YCr$_{2}$GeSi in I4mm
functional: r²SCAN
remark: not the ground state; doubtful
E$_{f}$: -0.4 eV/atom

P$_{2}$S in P2$_{1}$/m
functional: r2SCAN+rVV10
remark: doubtful: it includes the strain energy of another functional's geometry
E$_{f}$: -0.1 eV/atom
lab value: P4S2 (phase not stated): formation enthalpy = -104 kJ/mol (298 K)